{"formula": "hexagonal Hf2BTe", "sg": "P63/mmc", "xc": "r2SCAN+rVV10", "bulk modulus K [GPa]": 133}